{"formula": "ordered Sc₀.₅In₀.₅N", "sg": "Pmmm, orthorhombic", "case": "neutral N monovacancy (V_{N}) (next to 6 Sc), relative to the pure elements, supercell of 24 atoms", "xc": "PET-OMAD-S (machine-learned potential)", "formation energy [eV]": 4.14}
{"formula": "D03 AlCu₃", "xc": "PBEsol", "N(E) within ~0.4 eV of E_F [states/eV per atom]": 0.272}
{"formula": "BaCa2Mg2In2", "sg": "R-3m", "xc": "r²SCAN+D4", "N(E) within ~0.2 eV of E_F [states/eV per atom]": 0.365}
{"formula": "copper(II) tantalate", "sg": "Imm2, orthorhombic", "xc": "r2SCAN", "atomic volume [Å3/atom]": 12.1}
{"formula": "tetragonal scheelite bismuth vanadium tetraoxide", "case": "Ag dopant on a Bi site (Ag_{Bi}), 1 of 4 replaced", "xc": "PBEsol", "ΔE_sub [eV]": 5.06}
{"formula": "copper cobalt gallium oxide CuCoGaO₄", "sg": "Imma, orthorhombic", "case": "Ni dopant on a Co site (Ni_{Co}), 1 of 4 replaced", "xc": "r²SCAN+rVV10", "remark": "not the ground state", "N(E) within ~0.4 eV of E_F [states/eV per atom]": 0.279, "spin polarisation of the electronic states near the Fermi level [%]": -83.03, "total magnetization of the cell [μB]": 19, "highest spin moment of any atom [μB]": 2.755}
{"formula": "ordered Sr₀.₂₅Ca₀.₇₅Zn₂", "sg": "Cm, monoclinic", "case": "neutral N interstitial (Nᵢ), calculated in a cell of 36 atoms", "xc": "PBEsol", "N(E) within ~0.4 eV of E_F [states/eV per atom]": 0.497}
{"formula": "cesium thallium telluride CsTlTe", "sg": "P3m1, trigonal", "xc": "HSE06", "remark": "doubtful", "average electron effective mass [m₀]": 1.82}
{"formula": "C15 Fe₂Hf", "xc": "r2SCAN", "N(E) within ~0.4 eV of E_F [states/eV per atom]": 0.462, "spin polarisation of the electronic states near the Fermi level [%]": -0.58, "highest spin moment of any atom [μB]": 2.456}
{"formula": "RuCuZn₂ intermetallic", "case": "(110) thin film, approx. thickness 8 Å, Ni instead of the outermost Cu", "xc": "AM05", "N(E) within ~0.2 eV of E_F [states/eV per atom]": 0.983}
{"formula": "MnCoGa intermetallic", "sg": "I4mm, tetragonal", "xc": "PBEsol", "total magnetic moment per atom [μ_B/atom]": 1.40}
{"formula": "LaSc₅Al₄ intermetallic", "sg": "P4/mmm, tetragonal", "case": "(101) slab, 13.2 Å thick", "xc": "HISS", "work function [eV]": 3.58}
{"formula": "ZrCoNiSn", "sg": "F-43m", "case": "(110) surface, 6.6 Å film", "xc": "PBEsol", "surface energy σ [J/m²]": 1.62}
{"formula": "cubic zinc telluride", "case": "Sn dopant on a Te site (Sn_{Te}), 1 of 16 replaced", "xc": "MS0", "remark": "doubtful", "total magnetization of the cell [μB]": 0.241, "highest spin moment of any atom [μB]": 0.047}
{"formula": "strontium palladium manganese germanide SrPdMnGe₂", "sg": "I-4m2, tetragonal", "case": "(100) slab, 8.5 Å thick", "xc": "PBEsol", "calculated bandgap energy [eV]": 0.00}
{"formula": "BaMgLa2O5", "sg": "Immm", "case": "neutral La vacancy, 45-atom cell", "xc": "PBEsol+D3(BJ)", "total magnetization of the cell [μB]": 3, "highest spin moment of any atom [μB]": 0.477}